compound	case	method	remark	Fermi energy, from the orthorhombic HfO2 VBM, at which charge states +1 and -1 are equally stable [eV]	transition level below conduction band of orthorhombic HfO2 (+1/-1) [eV]	(+1/-1) charge transition level above the VBM of amorphous SiO2 [eV]	E_CBM(a-SiO2) − ε(+1/-1) [eV]
H interstitial defect in the vicinity of the orthorhombic HfO2(100)/a-SiO2 interface	0.8 Å into the amorphous SiO2 from interface 2, bonded to 1 O at charge +1, bonded to 2 Hf at charge -1	HSE06 hybrid DFT	one site in one model; its depth differs with its charge; this method missed its lab check	4.74	1.30	5.17	2.30